Computed values

At the r2SCAN+rVV10+SOC level, SnGe3SeTe3 (Pm) (-1.5% biaxial strain in the (001) plane) shows an energy relative to the unstrained structure of 3.109 meV/atom and a mean biaxial stress (tension positive) of -1.200 GPa.
According to OFR2, 4H-carborundum (No. 186) (+1.5% biaxial strain in the (10-10) plane) has an energy relative to the unstrained structure of 7.268 meV/atom and a mean biaxial stress (tension positive) of 7.780 GPa.
According to MS0, Li2SrGeS2Se2 (No. 5) (+2% biaxial strain in the (001) plane) has an energy relative to the unstrained structure of 4.478 meV/atom and a mean biaxial stress (tension positive) of 1.641 GPa.
According to r2SCAN+D3(BJ), Hf2SnS3Se3 (P3m1) (+1.5% biaxial strain in the (0001) plane) has an energy relative to the unstrained structure of 5.093 meV/atom and a mean biaxial stress (tension positive) of 2.221 GPa.
At the PET-OMat-S (machine-learned potential) level, Li4NCl (R-3m) (+1% biaxial strain in the (0001) plane, other dimensions held) shows an energy relative to the unstrained structure of 0.892 meV/atom and a mean biaxial stress (tension positive) of 1.100 GPa.
At the SevenNet-0 (machine-learned potential) level, ZnRhF6 (R-3) (+0.8% biaxial strain in the (0001) plane) shows an energy relative to the unstrained structure of 0.145 meV/atom and a mean biaxial stress (tension positive) of 0.202 GPa.
At the TM level, MgYAuGa (F-43m) (-1% uniaxial strain along [110]) (remark: doubtful: the cell may not be fully relaxed) shows an energy relative to the unstrained structure of 0.769 meV/atom and a uniaxial stress (tension positive) of -1.112 GPa.
At the vdW-DF-cx level, HfSiO4 (I41/amd) (+2% biaxial strain in the (110) plane) shows an energy relative to the unstrained structure of 8.391 meV/atom and a mean biaxial stress (tension positive) of 6.027 GPa.